Computed values

naquite (iron monosilicide), P = 6 GPa
functional: PET-OMAD-S (machine-learned potential)
direction-averaged lattice contribution to the thermal conductivity at room temperature: 18.31 W/m·K
direction-averaged lattice contribution to the thermal conductivity at room temperature with every element isotopically pure: 18.57 W/m·K
experiment: FeSi (P213) at ambient pressure: thermal conductivity = 10.1 W/(m K) (293 K)